First-principles data

crystal  symmetry  method  bulk modulus [GPa]
MoBi₂O₆  Pca2₁, #29  DFT-r2SCAN  46
Ni₂₀Zr₃B₆  Fm3̄m, #225  DFT-r2SCAN  237
Sc₃BSb  Pm3̄m, #221  DFT-r2SCAN  88
Ga₅PtPdCa  Imm2, #44  DFT-r2SCAN  90
Zn₂IrLa  Cmcm, #63  DFT-r2SCAN  78
Cs₅AsP₄S₁₂  P4₂/m, #84  r²SCAN+rVV10  14
Ta₃CeO₉  C2/m, #12  r²SCAN+U  201
In₃Au₂Ba₂  C2/m, #12  DFT-r2SCAN  45
AlPd₃Y₂  P6₃/mmc, #194  DFT-r2SCAN  116
SnY₅Se₅  C2/m, #12  r²SCAN+rVV10  62
Au₃Mn  Pmmn, #59  DFT-r2SCAN  136
IrRh₃Ge₄  Pm, #6  DFT-r2SCAN  172
Al₆Ba₂O₁₁  Pnnm, #58  DFT-r2SCAN  126
PdTi₂C  P6₃/mmc, #194  DFT-r2SCAN  182
Pt₂CaB  P6₂22, #180  DFT-r2SCAN  145
layered RhLiO₂  R3̄m, #166  DFT-r2SCAN  135